{"compound": "Al3PAsSb", "space_group": "Imm2", "method": "DFT-PBEsol", "softest optical mode frequency at q = 0 (negative if unstable) [cm⁻¹]": 68.67}
{"compound": "hexagonal-diamond Ge", "space_group": "P63/mmc", "system": "+0.8% uniaxial strain along [11-20]", "method": "DFT-PBE", "softest optical mode frequency at q = 0 (negative if unstable) [cm⁻¹]": 51.07}
{"compound": "2H-WSe2", "space_group": "P63/mmc", "system": "at 0.5 GPa", "method": "PBE+D3(BJ)", "softest optical mode frequency at q = 0 (negative if unstable) [cm⁻¹]": 27.89, "relative permittivity ε_r (electronic contribution, averaged over directions)": 13.22}
{"compound": "HgZnSiS4", "space_group": "I-4", "method": "PET-OMAD-S (machine-learned potential)", "softest optical mode frequency at q = 0 (negative if unstable) [cm⁻¹]": 54.43}
{"compound": "GeSnO4", "space_group": "P2_1/c", "system": "biaxially strained by +1.6% in the (001) plane", "method": "DFT-r2SCAN", "softest optical mode frequency at q = 0 (negative if unstable) [cm⁻¹]": 136.8}
{"compound": "Ga2AlAs3", "space_group": "Imm2", "system": "biaxially strained by +1% in the (001) plane", "method": "DFT-PBEsol", "softest optical mode frequency at q = 0 (negative if unstable) [cm⁻¹]": 74.37}
{"compound": "GaAlN2", "space_group": "R-3m", "method": "DFT-r2SCAN", "softest optical mode frequency at q = 0 (negative if unstable) [cm⁻¹]": 132.6}
{"compound": "Sc3C2Br", "space_group": "P-3m1", "method": "SevenNet-0 (machine-learned potential)", "softest optical mode frequency at q = 0 (negative if unstable) [cm⁻¹]": 62.94}
{"compound": "As2Te3", "system": "2D form, uniaxial strain ε_xx = -1.5%, x ∥ shortest lattice vector", "method": "DFT-PBEsol", "softest optical mode frequency at q = 0 (negative if unstable) [cm⁻¹]": 36.38}
{"compound": "Na2SrSnO4", "space_group": "P-6m2", "method": "MACE-MPA-0 (machine-learned potential)", "softest optical mode frequency at q = 0 (negative if unstable) [cm⁻¹]": 72.99}
{"compound": "tetragonal zircon BiVO4", "space_group": "I41/amd", "system": "-2.4% uniaxial strain along [110]", "measured": "unstrained BiVO4 (phase not stated): refractive index 2.45 (at 670 nm, mean index)", "method": "DFT-PBE", "softest optical mode frequency at q = 0 (negative if unstable) [cm⁻¹]": 63.03, "relative permittivity ε_r (electronic contribution, averaged over directions)": 5.698, "long-wavelength index of refraction (isotropic average)": 2.387}
{"compound": "MoWN2", "space_group": "P-6", "method": "SevenNet-l3i5 (machine-learned potential)", "softest optical mode frequency at q = 0 (negative if unstable) [cm⁻¹]": -123.2}